{"compound": "La2Ag3Al", "space_group": "No. 69", "method": "r²SCAN", "occupation n_3p per Al atom": 2.3, "E_F-referenced center of mass of the occupied Al 3p partial DOS [eV]": -1.78}
{"compound": "BaPb2F6", "space_group": "No. 12", "method": "HSE06", "calculated bandgap [eV]": 5.14}
{"compound": "Ca3Au2Bi", "space_group": "No. 164", "method": "r²SCAN", "formation energy from the elements [eV per atom]": -0.88}
{"compound": "Au5Sb", "space_group": "No. 123", "method": "r²SCAN", "400–700 nm absorption cross section per volume of a sphere in water in the small-particle limit [μm²/μm³]": 15, "700–1350 nm absorption cross section per volume of a sphere in water in the small-particle limit [μm²/μm³]": 2.9}
{"compound": "ZnPaBr6", "space_group": "No. 12", "method": "r²SCAN+rVV10", "net magnetic moment μ [Bohr magnetons per atom]": 0.12}
{"compound": "Ti4TaRh3", "space_group": "No. 123", "method": "r²SCAN", "N(E_F) including spin-orbit coupling [per eV per atom]": 0.97, "cohesive energy including spin-orbit coupling [eV per atom]": 5.86}
{"compound": "Ba2Mg16Al", "space_group": "No. 160", "method": "r²SCAN", "EFG V_zz (Al) [×10²¹ V/m²]": -1.16, "aluminum electric field gradient (EFG) asymmetry parameter": 0.00, "absolute value of the nuclear quadrupole coupling constant of aluminum [MHz]": 4.11, "highest zero-field quadrupole resonance frequency of the Al nuclei [MHz]": 1.23}
{"compound": "Zr2RhZn2In6", "space_group": "No. 123", "method": "r²SCAN", "lightness in the CIE L*a*b* color space": 78, "a* value": 0.00, "CIE 1976 b* coordinate": -1, "CIE 1976 a,b chroma": 1}